a-InGaZnO4, In atom (bonded to 4 O and 1 H; to 5 O without the defect; 2.00 Å from the defect) at interstitial H (charge -1; as H on metal; nearest metals Ga at 1.8 Å, In at 2.0 Å, Zn at 2.3 Å, Ga at 2.9 Å and In at 3.2 Å) by LAK on r2SCAN geometries (remark: such values missed their lab check, which had only other elements; a learned potential made the glass; usually not the lowest form at this charge; includes a lasting rearrangement of the glass) -> quadrupole coupling C_Q of ¹¹⁵In 282 MHz